Compound & Symmetry & Method & Electronic DOS in a window of about ±0.4 eV centered on the Fermi energy [states/eV per atom] \\
\hline
Nb$_6$BiSb & Pm$\bar{3}$ & LDA & 0.713 \\